Computed values

Q: What does DFT-PBEsol give for InNi4La2Si3 (space group P-4m2)?
A: The calculated band gap is 0.00 eV.

Q: What does DFT-PBEsol give for TaCo2Si2 (space group I4/mmm) (+1.2% biaxial strain in the (100) plane)?
A: The density of states within about 0.2 eV of the Fermi level is 0.475 states/eV per atom, the energy relative to the unstrained cell is 4.073 meV/atom and the mean in-plane stress, positive in tension is 4.418 GPa.

Q: What does r²SCAN+D3(BJ) give for tin monoxide (space group Pmn2_1) (+5.4% shear strain between [001] and [010])?
A: The hole mass (harmonic mean over directions) is 0.718 m_e, the energy relative to the unstrained cell is 2.989 meV/atom and the shear stress is 0.926 GPa.

Task: estimate the PBEsol+U result for Bi2MnO6 (space group P-31m).
Answer: calculated band gap 0.00 eV

Q: What does MN12-SX give for BiBaK (space group P-62m)?
A: The calculated band gap is 0.94 eV.

Task: estimate the TPSS result for NiTi2ZrSi4 (space group Pm).
Answer: volume 15.2 Å³ per atom

Q: What does rVV10 give for CaB2Se4 (space group I4/m) (on the lattice of CaB2S4)?
A: The calculated smallest direct gap is 1.948 eV.

Q: What does vdW-DF-cx give for C5H10CdN4O4S2 (space group P2_12_12_1) (remark: doubtful)?
A: The electron effective mass is 4.40 electron masses.